Calculated properties

Q: What does PBEsol give for PbCrF6 [R-3] (on the lattice of PbMoF6)?
A: The net magnetic moment is 0.25 μB per atom.

Q: What does r²SCAN give for FeCo4 [R-3m] (on the lattice of IrCo4)?
A: The net magnetic moment is 2.06 μB per atom.
As measured, unstrained Fe0.2Co0.8 (alloy) has a saturation moment per atom of 1.95 μB.

Task: estimate the LDA result for FeAgNi [I4mm].
Answer: net magnetic moment 1.08 μB per atom

Task: estimate the SCAN result for chromium disilicide [P4/mmm] (remark: not the ground state).
Answer: net magnetic moment 0.62 μB per atom

Q: What does PBEsol give for MnFePtNi3 [P4mm]?
A: The net magnetic moment is 1.34 μB per atom.

Q: What does r²SCAN give for ordered Ti1.5Hf0.5Cu [P4/mmm] (on the lattice of Sc3HfCu2)?
A: The net magnetic moment is 0.37 μB per atom.

Task: estimate the MGGAC result for L12 Co3Pt.
Answer: net magnetic moment 1.53 μB per atom

Q: What does r2SCAN-L give for CoMn3B2 [Fmm2]?
A: The net magnetic moment is 1.05 μB per atom.

Q: What does rSCAN give for SrMo2O4 [I41/amd]?
A: The net magnetic moment is 0.00 μB per atom.

Task: estimate the HSE06 result for SrVP2O8 [C2/m].
Answer: net magnetic moment 0.08 μB per atom

Q: What does HSE06+D3(BJ) give for WVMo2S8 [P-6m2] (on the lattice of WHfMo2S8)?
A: The net magnetic moment is 0.09 μB per atom.

Task: estimate the r²SCAN result for CrNiIrPt [Pmmm].
Answer: net magnetic moment 0.74 μB per atom

Task: estimate the HSE03 result for Fe3GaSi2 [P6/mmm] (-0.8% biaxial strain in the (0001) plane).
Answer: net magnetic moment 0.00 μB per atom

Q: What does HSE06 give for TaCo2In [Fm-3m]?
A: The net magnetic moment is 0.60 μB per atom.

Task: estimate the r2SCAN+SOC result for Fe3Zn [P4/mmm].
Answer: net magnetic moment 2.04 μB per atom

Task: estimate the WC result for BaCe2Se3 [P-3m1].
Answer: net magnetic moment 0.33 μB per atom